First-principles data

Q: What does transition-state theory on rev-vdW-DF2//r2SCAN+rVV10 give for tricarbonyl(trimethylenemethane)ruthenium adsorbed on a full inhibitor layer of trimethoxy(phenyl)silane (bound by SiPh(OMe)3 + H* → SiC8H11O2* + CH4O; 2.1 per nm²), less one molecule per cell, on amorphous SiO₂ surface bearing 4.1 OH groups per nm² (lateral cell area 1.45 nm², under 10 Pa of gas) (remark: not checked against measurements; one patch of a glass that a learned potential made; the reference layer relaxed to a lower form; the slab has a lower form; with estimated vibrations)?
A: The log10 of the equilibrium fractional coverage of the molecular (non-dissociated) precursor state at 250 °C, ignoring its reactions is -7.9.